| compound | system | theory | remark | calculated centroid of the Pb p-derived gap state above the VBM [eV] | calculated lower edge of the Pb p gap level relative to the VBM [eV] | calculated upper edge of the Pb p gap level relative to the VBM [eV] | occupancy of the Pb p level in the band gap [%] | Pb-atom weight of the Pb p gap level [%] |
|---|---|---|---|---|---|---|---|---|
| hexagonal SiC (4H, P6₃mc) with 1.3×10²¹ Pb atoms/cm³ occupying 2.78% of the C positions | periodic neutral impurity centers of 3m symmetry, hexagonal site with a first shell of 4 Si, pristine r2SCAN lattice vectors, non-SOC calculation | r²SCAN | not checked against measurements; another form is close in energy, and other methods may prefer it | 1.07 | 0.50 | 1.76 | 100 | 32 |